Simulation summary

Crystal, Space group, System, Method, Remark, Engineering strain corresponding to the ideal tensile strength [%]
ZnS (zinc(II) sulfide), P63mc, "wurtzite, uniaxial tension along [0001], all other stress components relaxed", GGA-PBEsol, not checked against measurements, 14.1
TaAl3 (tantalum trialuminide), I4/mmm, "D0₂₂, [101] uniaxial-stress tension (transverse and shear stresses zero)", RPBE, not checked against measurements, 15
GaN, F-43m, "in tension along [111], other stresses relaxed", GGA-PBEsol, not checked against measurements, 13.8
ZrB2 (zirconium boride), P6/mmm, "AlB2-type phase, stretched in the [0001] direction under uniaxial stress conditions", RPBE, not checked against measurements, 30